Computed values

Task: estimate the r2SCAN+rVV10 result for AsTe (#2).
Answer: C45 0.9 GPa, C46 -1.4 GPa and C56 0.4 GPa

Q: What does r2SCAN meta-GGA give for NiRh2Ge (#225)?
A: The C11 is 281 GPa, the C12 is 194 GPa and the C44 is 101 GPa.